{"formula": "Ba₂PdCu₃Sb₄", "sg": "C222", "xc": "DFT-HSE06", "remark": "doubtful", "density of states within about 0.4 eV of the Fermi level [states/eV per atom]": 0.310}
{"formula": "MgAl₂O₄ spinel", "xc": "RPA@r2SCAN", "formation energy [eV/atom]": -3.36, "observed": "formation enthalpy = -548.76 kcal/mol (298 K)"}
{"formula": "SrCO₃", "sg": "Ama2", "case": "(110)-oriented surface, 8.0 Å film", "xc": "DFT-PBEsol", "ionization potential [eV]": 5.43}
{"formula": "Cr3Si-type Mo₃Si", "case": "manganese replacing silicon (Mn_Si), 1 in 8", "xc": "HLE17", "density of states within about 0.4 eV of the Fermi level [states/eV per atom]": 0.532, "spin polarisation near the Fermi level [%]": -1.51, "net spin moment of the cell [μB]": 4.121, "largest spin moment on one atom [μB]": 3.751}
{"formula": "BeCd2SeTe2", "sg": "Imm2", "case": "(010) surface, 6.4 Å film", "xc": "DFT-r2SCAN", "surface energy [J/m2]": 0.36}
{"formula": "Ga₄P₃Sb", "sg": "I-42m", "case": "(100)-oriented surface, 11.2 Å film", "xc": "DFT-PBEsol", "calculated band gap [eV]": 0.20}
{"formula": "CuSn2S4", "sg": "Fd-3m", "case": "neutral S vacancy, 28-atom cell", "xc": "DFT (LDA)", "density of states within about 0.4 eV of the Fermi level [states/eV per atom]": 0.218}
{"formula": "ScSbTe", "sg": "Pnma", "case": "(010)-oriented surface, 8.1 Å film", "xc": "DFT-HSE06", "remark": "doubtful: it includes the strain energy of another functional's geometry", "surface energy [J/m2]": 0.72}